DFT results

formula & space group & case & method & remark & surface formation energy [J/m²] \\
\hline
tetragonal ordered Cd$_{0.125}$Zn$_{0.875}$SnAs$_{2}$(100) surface & I$\bar{4}$, No. 82 & - & r2SCAN & - & 0.65 \\
A15 SnMo$_{3}$(100) surface & Pm$\bar{3}$n, No. 223 & - & r2SCAN & - & 2.09 \\
tetragonal GaMg$_{2}$AgTe$_{4}$(110) surface & I$\bar{4}$, No. 82 & - & r2SCAN & - & 0.56 \\
SrPd5 & P6/mmm & (0001) surface & LDA & - & 1.76 \\
tetragonal Cr$_{2}$W(213) surface & I4/mmm, No. 139 & - & r2SCAN & - & 3.28 \\
Sb3AsSe6 & R3 & (10-11) surface & r2SCAN & - & 0.25 \\
orthorhombic Pd$_{2}$B(010) surface & Pnnm, No. 58 & - & RPBE & - & 1.30 \\
hexagonal LaHSiO$_{3}$(11$\bar{2}$1) surface & P$\bar{6}$2c, No. 190 & - & r2SCAN & perhaps lowered by a distortion & 1.19 \\
Zr6Ni2N & C2/m & (203) surface, no spin & r2SCAN & - & 1.89 \\
orthorhombic Ta$_{2}$SrNaO$_{6}$(001) surface & Cmmm, No. 65 & - & r2SCAN & - & 1.26 \\
rhombohedral TaSe$_{7}$F$_{48}$(2$\bar{1}$$\bar{1}$3) surface & R$\bar{3}$, No. 148 & - & r²SCAN+rVV10 & - & 0.08 \\
tetragonal Al$_{2}$InAu$_{6}$(114) surface & I4/mmm, No. 139 & - & r²SCAN+rVV10 & - & 1.05 \\
cubic AlW(331) surface & Fd$\bar{3}$m, No. 227 & - & r2SCAN & - & 2.38 \\
2H-silver indium oxide(11$\bar{2}$0) surface & - & - & r2SCAN & - & 1.03 \\
Ag3BiSe3 & P-31m & (0001) surface & r²SCAN+rVV10 & - & 0.30 \\
tetragonal Mo$_{4}$Ta$_{3}$Ti$_{2}$(110) surface & I4/mmm, No. 139 & - & r2SCAN & - & 2.49 \\
orthorhombic Ba$_{3}$Sb$_{2}$O(010) surface & Pbam, No. 55 & - & r²SCAN+rVV10 & - & 0.58 \\
orthorhombic Ti$_{2}$AlO$_{5}$(110) surface & Cmcm, No. 63 & - & r²SCAN+rVV10 & - & 1.13 \\
hexagonal Lu$_{5}$Si$_{3}$C(20$\bar{2}$1) surface & P6$_{3}$/mcm, No. 193 & - & r2SCAN & - & 1.41 \\
tetragonal ordered Hf$_{0.2}$Zr$_{0.8}$C(112) surface & I4/mmm, No. 139 & - & r2SCAN & - & 2.14 \\
Zr4TiSiSb2 & I4/mcm & (100) surface & r2SCAN & - & 1.49 \\
orthorhombic Zr$_{3}$MgN(021) surface & Cmcm, No. 63 & - & r2SCAN & - & 1.69 \\
rhombohedral NbAl$_{7}$Cu$_{8}$O$_{16}$(100) surface & R$\bar{3}$m, No. 166 & - & r2SCAN & - & 0.81 \\
monoclinic Rh$_{3}$SrP$_{2}$(201) surface & C2/m, No. 12 & - & PBEsol & - & 1.50 \\